Simulation summary

Q: What does AM05 give for Co₃RuPd₄Si₄ (I4̄2m) (remark: doubtful: it includes the strain energy of another functional's geometry)?
A: The formation energy referenced to the P4/nmm phases of CoPdSi and RuPdSi is 9.832 meV/atom.